Calculations on TiSiS (P4/nmm) with r2SCAN meta-GGA yield an E_form of -1.07 eV atom⁻¹.